- Sr$_{2}$MnNbO$_{6}$ [C2/c]: r2SCAN+U electron density of states mass 3.4 m_e, effective density of conduction states at 300 K 1.6e+20 per cm³, distance to the next conduction band of its spin 0.39 eV, hole mass 1.2 m_e, hole density of states mass 1.2 m_e, effective density of valence states at 300 K 3.3e+19 per cm³
- calcium gallogermanate [C2]: r2SCAN meta-GGA electron density of states mass 0.39 m_e, effective density of conduction states at 300 K 6.1e+18 per cm³, distance to the next conduction band 2.40 eV, hole mass 9.4 m_e, hole density of states mass 11 m_e, effective density of valence states at 300 K 9.4e+20 per cm³
- TlCrSnBr6 [P312]: r2SCAN+U+rVV10 electron density of states mass 4.7 m_e, effective density of conduction states at 300 K 2.5e+20 per cm³, distance to the next conduction band of its spin 0.02 eV, hole mass 4.9 m_e, hole density of states mass 3.4 m_e, effective density of valence states at 300 K 1.6e+20 per cm³
- Cs$_{2}$RbAs$_{2}$Cl$_{9}$ [P-3m1]: r2SCAN+rVV10 electron density of states mass 1.2 m_e, effective density of conduction states at 300 K 3.1e+19 per cm³, distance to the next conduction band 0.20 eV, hole mass 1.2 m_e, hole density of states mass 1.7 m_e, effective density of valence states at 300 K 5.5e+19 per cm³
- TlBa$_{2}$DyS$_{5}$ [Cmc2$_{1}$]: r2SCAN+rVV10 electron density of states mass 0.27 m_e, effective density of conduction states at 300 K 3.6e+18 per cm³, distance to the next conduction band 1.01 eV, hole mass 2.4 m_e, hole density of states mass 3.1 m_e, effective density of valence states at 300 K 1.3e+20 per cm³
- CsAg$_{3}$F$_{6}$ [P1]: r2SCAN meta-GGA electron density of states mass 4.4 m_e, effective density of conduction states at 300 K 2.3e+20 per cm³, distance to the next conduction band of its spin 0.01 eV, hole mass 2.5 m_e, hole density of states mass 3.8 m_e, effective density of valence states at 300 K 1.9e+20 per cm³
- Mg$_{2}$CrWO$_{6}$ [P1]: r2SCAN+U electron density of states mass 4.9 m_e, effective density of conduction states at 300 K 2.8e+20 per cm³, distance to the next conduction band of its spin 0.17 eV, hole mass 3.4 m_e, hole density of states mass 5.1 m_e, effective density of valence states at 300 K 2.9e+20 per cm³
- CuNi$_{9}$O$_{10}$ [P-1]: r2SCAN+U electron density of states mass 4.0 m_e, effective density of conduction states at 300 K 2e+20 per cm³, distance to the next conduction band of its spin 1.83 eV, distance to the conduction bottom of the other spin 1.75 eV, hole mass 8.5 m_e, hole density of states mass 8.1 m_e